Within harmonic transition-state theory on r2SCAN+rVV10//rev-vdW-DF2, CH3CHNHCH3(ads) → CH3CNHCH3(ads) + H(ads) on the Ru(0001) surface (remark: the same calculation in rev-vdW-DF2 missed its lab check on barriers) is found to have a lg(k_fwd/s⁻¹) at 200 °C of 10.8, a lg(k_fwd/s⁻¹) at 300 °C of 11.2, a lg(k_fwd/s⁻¹) at 400 °C of 11.5 and a log10 of the site-normalized backward rate constant in s⁻¹ at unit coverages, 300 °C of 7.5.
the dissociation step *CHCHCC → *C2H2 + *C2 on the (110) facet of Mo was studied in harmonic transition-state theory on RPBE//rev-vdW-DF2, where its lg(k_fwd/s⁻¹) at 200 °C equals 9.8, its lg(k_fwd/s⁻¹) at 300 °C equals 10.3, its lg(k_fwd/s⁻¹) at 400 °C equals 10.7 and its log10 of the site-normalized backward rate constant in s⁻¹ at unit coverages, 300 °C equals 0.5.